Compound, Symmetry, System, Functional, Remark, Result
Fe4IrAl5, #123, (001)-plane biaxial strain: -0.8%, PET-OMat-S (machine-learned potential), -, "energy relative to the unstrained cell 1.144 meV/atom; mean in-plane stress, positive in tension -1.902 GPa"
Ta5V3N6, C2/m, -, r2SCAN, -, volume 11 Å³ per atom
Nb2MoRu, #123, -, HSE06, doubtful: it includes the strain energy of another functional's geometry, formation energy -0.4 eV per atom
Sr2ZrPbO6, Pmna, -, LDA, doubtful: it includes the strain energy of another functional's geometry, formation energy -2.8 eV per atom